Computed values

compound  symmetry  case  theory  enthalpy of formation [eV per atom]
Ba₃Bi₂ThO₉  P3c1  non-spin-polarized  DFT (r2SCAN)  -2.54
MoS4  R-3  -  DFT (r2SCAN)  -0.19